Computed values

Formula	Space group	Case	Theory	Remark	Result
methylated amorphous SiO2 with 2.8 Si-CH3/nm² and 1.4 OH/nm² (model of SiOCH)	-	H2 adsorbed on a full inhibitor layer of acetic acid (bound by AcOH + OH* → C2H3O2* + H2O; 0.7 per nm²), lateral cell area: 1.45 nm²	r2SCAN+rVV10	one patch of a glass that a learned potential made; the slab may have a lower form	adsorption-induced dipole moment per cell, positive if its positive end points away from the surface -0.01 e Å; ΔE_ZPE of adsorption 0.04 eV; adsorption entropy ΔS_ads at 250 °C and 1 bar, harmonic approximation -66 J/(mol K)
4H-SiC	P63mc	Cr on Si's site, 4H polytype, charge -2, spin 2, on the quasi-cubic site of Si, about C3v symmetry, nucleus: Si with 4 C at 1.83 to 1.92 Å, 3.09 Å from the atom with the most spin, mean of 3 alike	HSE06	-	N↑ − N↓ in the atom's Voronoi cell 0.029 electrons; spin-up minus spin-down s occupation in the atom's PAW sphere 0.004 electrons; PAW-sphere p spin population of the atom 0.006 electrons; d contribution to the site's PAW-sphere spin magnetisation 0.003 electrons
gas-phase dissociation (SiMeCl2)2 → CH3SiCl2SiCl2 + CH3	-	parent molecule: 1,1,2,2-tetrachloro-1,2-dimethyldisilane	PBE0-D3(BJ)//ωB97X-D3(BJ)	not checked against measurements	bond dissociation energy (BDE) at 0 K 3.69 eV
polar dissociation of an isolated BiF2 molecule to BiF⁺ and F⁻ by electron impact	-	-	r2SCAN-D4//ωB97X-D3(BJ)	not checked against measurements	thermodynamic threshold energy at 0 K 9.04 eV
clean TiN(100) slab	-	surface Ti atom (bonded to 5 N, and to O of the adsorbate; level with the adsorbate-free surface's top heavy atom; one of 3 alike) beside reacted MeSO3H (split into CH3O2S (on Ti) and OH (on Ti)), surface coverage 0.86 nm⁻²	RPBE ΔSCF on r2SCAN+rVV10 geometries	its lab check passed, but had no case like this; its calibration, in a metal, may not carry over; other products may be lower	Ti 2p3/2 core-level binding energy (CLBE, Fermi-level reference, aligned to one measured peak) 455.12 eV
β-Si3N4(0001) with 6.0 Cl and 6.0 NH per nm²	-	etch step (*N)2(*NH)SiCl + HF(g) + NH3(g) → (*N)2(*NH)SiF + HCl(g) + NH3(g) (HF replacing Cl, with NH3 as the proton's relay), 1.50 nm² cell	HSE06-D3(BJ)//r2SCAN+rVV10 with a CCSD(T) cluster correction	not checked against measurements	E_coads (both molecules before reaction, negative when bound) -0.72 eV; ΔE (separated reactants → separated products) -0.56 eV
reaction Rh(C2H4)2(acac)* → Rh(C2H4)2* + acac* on Rh(211) precovered with 11.2 B per nm²	-	1.78 nm² cell, acac: acetylacetonate	RPBE//rev-vdW-DF2	DFT didn't follow the whole path; it binds differently on the clean surface	ΔETS relative to the clean surface (gas-phase reference for both) 0.63 eV
N-decorated O vacancy near the interface of amorphous SiO2 on amorphous InGaZnO4 (interface model 2)	-	6.6 angstroms inside the InGaZnO4 (amorphous) from interface 1	r2SCAN	one site in one model; a nearby site is lower; a lower state of another sort isn't counted; a lower structure may be missing; includes a wider rearrangement of the stack; an unsure charge correction; not checked against measurements	dissociation energy for release of a free N atom, EF = E_VBM of a-InGaZnO4 5.81 eV
clean C54-TiSi2(001) slab	-	surface Ti atom (bonded to 8 Si, and to Br of the adsorbate; level with the adsorbate-free surface's top heavy atom) beside intact adsorbed HBr, surface coverage 0.64 nm⁻²	r2SCAN ΔSCF on r2SCAN+rVV10 geometries	its lab check passed, but had no case like this; the thin slab distorts; the surface is metastable, as it has a lower form; at best metastable, as a reacted form is lower	Ti 2p3/2 CLS relative to the substrate component 0.51 eV; initial-state term of ΔEB(Ti 2p3/2) relative to the substrate line 0.87 eV; final-state term of ΔEB(Ti 2p3/2) relative to the substrate peak -0.36 eV
Lu8Te	P-62m	r2SCAN lattice parameters and atomic positions	HSE06	-	ρ₀λ product along a (constant mean free path approximation) 48.8 ×10⁻¹⁶ Ω m²; resistivity–mean free path product for transport along c, constant-λ approximation 10.8 ×10⁻¹⁶ Ω m²; ρλ (constant λ, from direction-averaged σ) 22.4 ×10⁻¹⁶ Ω m²
Zn segregated to the Σ3 (111)[1-10] symmetric tilt GB in body-centred cubic Mo	-	1.45 at/nm² of solute	PBEsol	the same calculation in r2SCAN missed its lab check	segregation energy at the most favorable segregation site, referenced to the lowest-energy bulk Mo site (negative means segregation is favorable) -0.51 eV
added oxygen atom in amorphous Ta4N	-	in one cell, at the most stable site, with nearby atoms Ta 2.11, Ta 2.12, Ta 2.14, Ta 2.16, Ta 2.20 Å away	r2SCAN	a learned potential made the glass	net Bader charge of the oxygen atom -1.38 e; partial atomic volume Ω_O (rough estimate) 4.7 Å³; maximum atomic displacement in the host (occurring for Ta) 0.16 angstrom
CHC(ads) on CO-precovered Ru(0001) with a CO areal density of 7.9 × 10^14 cm⁻²	-	simulation cell of 1.02 nm² in the surface plane	optB88-vdW//rev-vdW-DF2	the same calculation in rev-vdW-DF2 missed its lab check on clean surfaces	formation energy w.r.t. CH4(g) + H2(g) 2.47 eV; ΔE_ads relative to the clean surface (positive = weaker adsorption) 0.51 eV
Cu	Fm-3m	H migration by the interstitial mechanism, no tunneling	PBEsol + harmonic transition-state theory on rescaled r2SCAN geometries and vibrations	the same calculation in r2SCAN missed its lab check on activation energies	common logarithm of the diffusion constant in m² s⁻¹ at 100 °C -12.4; common logarithm of the diffusion constant in m² s⁻¹ at 400 °C -9.7; common logarithm of the diffusion constant in m² s⁻¹ at 800 °C -8.4; activation energy for diffusion from the Arrhenius slope at 400 °C 0.46 eV; log₁₀ of the diffusivity prefactor in m²/s at 400 °C -6.2
InGaZnO4 in a low-density amorphous state at 5.24 g/cm³	-	O atom (neighbours Ga at 1.87 Å (which has 4 O), Zn at 1.97 Å (3 O), In at 2.17 Å (5 O), Zn at 2.34 Å (3 O); 2.69 Å from the defect) at interstitial H (charge -1; as H on metal; nearest metals Zn at 1.6 Å, Zn at 1.8 Å, Zn at 3.3 Å, Ga at 3.4 Å and Ga at 3.7 Å)	HSE06 on r2SCAN geometries	such values missed their lab check; a learned potential made the glass; usually not the lowest form at this charge; the sign means little, as η is near 1	oxygen-17 quadrupolar coupling C_Q 2.60 MHz; electric field gradient asymmetry parameter 0.87
IrSi growth on Si-terminated IrSi(011) (unit cell with b < a < c) by thermal ALD with IrCl(CO)3 dosed first and SiH3CH3 second	-	doses: 10 Pa for 2 s then 100 Pa for 10 s, with 5 s purges	a mean-field microkinetic model on RPBE//rev-vdW-DF2 (worse than guessing on published processes)	this model missed its lab check; growth from the precursor alone may be false; the model has no sink for the precursor's carbon, so any that stays limits growth; some by-products' volatility is assumed; no growth of IrSi, with solid C favoured; that may be false, as this functional puts deposition too far uphill	net number of Ir atoms deposited per unit area per cycle at 100 °C 0.00 atoms/nm²; net number of Si atoms deposited per unit area per cycle at 100 °C 0.00 atoms/nm²
Ir(111)-(2×2)-O (θ = 1/4, fcc sites)	-	surface Ir atom (bonded to 9 Ir, and to F of the adsorbate; 1.2 Å below the adsorbate-free surface's top heavy atom; one of 2 alike) beside intact adsorbed MoF6, surface coverage 0.98 nm⁻²	PBEsol ΔSCF on r2SCAN+rVV10 geometries	its lab check passed, but had no case like this; partly dissociated, with a bond stretched by over 18%; a bond of the surface opens	Ir 4f7/2 core-level binding energy (CLBE, Fermi-level reference, aligned to one measured peak) 60.67 eV; Ir 4f7/2 CLS relative to the substrate component -0.14 eV
isolated neutral Pd–In atom pair	-	spin treatment: unrestricted, state: lowest found	scalar-relativistic r2SCAN	-	twice the total spin projection (2S_z) at 1.4 Å 1; twice the total spin projection (2S_z) at 1.5 Å 1; twice the total spin projection (2S_z) at 1.6 Å 1; twice the total spin projection (2S_z) at 1.8 Å 1; twice the total spin projection (2S_z) at 2 Å 1; twice the total spin projection (2S_z) at 2.2 Å 1
AlN(10-10), starting from the clean surface, with 2.2 N per nm² each exchanged for 3 Br	-	lateral cell area of 0.93 nm²	HSE06//r2SCAN+rVV10	-	shift of the vacuum level from the unmodified surface, relative to the potential deep in the slab 1.51 eV
polar dissociation of an isolated PbOF molecule to PbO⁺ and F⁻ by electron impact	-	-	PBE0-D3(BJ)//ωB97X-D3(BJ)	not checked against measurements	thermodynamic threshold energy at 0 K 8.64 eV
Si(100)-(2×1), with one Cl on each dimer atom	-	reaction Cl* + Si2H6 → SiH3* + SiH3Cl, 1.18 nm² cell, gas at 10 Pa	transition-state theory on rev-vdW-DF2//r2SCAN+rVV10	this method missed its lab check on sticking probabilities; a higher saddle may lie on the way; a lower, reacted state exists; the saddle covers only part of the step; with estimated vibrations	log10 of net reaction events per site per second at 150 °C, disregarding competing reactions -24.4; log10 of net reaction events per site per second at 250 °C, disregarding competing reactions -19.7; log10 of net reaction events per site per second at 350 °C, disregarding competing reactions -16.4; log10 of net reaction events per site per second at 450 °C, disregarding competing reactions -14.0
cyclo[CCHCHCHCH]* -> CHCHCHCHC* on Al/Rh-terminated RhAl(110)	-	-	rev-vdW-DF2	this method missed its lab check; the saddle has no imaginary mode on a rigid slab	ETS − EIS, with the adsorbed reactant as initial state 1.11 eV
Be-doped polar orthorhombic Hf0.5Zr0.5O2 (Pca2₁) with Be on 3.12% of cation sites and charge-compensating vacancies on 1.56% of O sites	-	film orientation (001), biaxial strain -2%, alloy model: one Zr16Hf15BeO63 SQS, domain state: single, tensor axes: 1 = long axis, 3 = P direction from the fluorite reference	PBEsol	not checked against measurements; functionals disagree widely	stress-form piezoelectric constant (e33) -0.92 C/m2
the gas-phase dissociative electron attachment e⁻ + GaH2(OMe) → GaH(OMe)⁻ + H	-	-	ωB97M-V//ωB97X-D3(BJ)	not checked against measurements	thermodynamic threshold energy at 0 K 1.81 eV